First-principles data

crystal; case; theory; remark; pre-reaction adsorption energy, negative when bound [eV]; ΔE_rxn from the separated reactants to the separated products [eV]; reaction energy to the adsorbed product state, referenced to the separated reactants, before desorption [eV]; desorption energy of the gaseous product [eV]
α-cristobalite SiO₂(101) surface with a single-silanol density of 4.9 nm⁻²; reaction O-H* + Sb(NMe2)3 → O-Sb(NMe2)2* + HNMe2 (first ligand exchange), in-plane supercell area 1.63 nm²; HSE06-D3(BJ)//r2SCAN+rVV10; not checked against measurements; -1.13; -1.25; -1.16; -0.10